* N2H4 on H-covered Ru(0001) (θ_H = 1 ML, fcc hollows), coverage 0.99 per nm², intact: r²SCAN+rVV10 shortest bond from adsorbate N to surface Ru 2.34 Å, largest change in N-H bond length on adsorption 0.009 Å, largest change in N-N bond length on adsorption 0.005 Å